Simulation summary

CuPdSr2 [P21/m] by r2SCAN+rVV10 → formation energy from the elements -0.33 eV per atom